- Cu4Hg2SnPbSe8 in Imm2: optB88-vdW (remark: doubtful: it includes the strain energy of another functional's geometry) formation energy referenced to the Amm2 phases of Cu2HgSnSe4 and Cu2HgPbSe4 -2.095 meV/atom